Computed values

[r2SCAN] tetragonal LuPd2 (I4/mmm): energy of formation = -0.82 eV/atom
[r2SCAN+rVV10] monoclinic SrY2Te4 (P2/m): energy of formation = -1.77 eV/atom